{"compound": "cubic diamond (carbon)", "system": "substitutional Ni, charge -1, spin 3/2, about Td symmetry, nucleus: Ni with 4 C at 1.77 Å, part of the defect and with the most spin", "method": "DD-PBE0 on HSE06 geometries", "remark": "transition-metal guests' couplings missed their lab check; much of the isotropic part may be the PAW potential's error; the orbital term is left out, and may be large", "A_iso(⁶¹Ni) [MHz]": 29.6}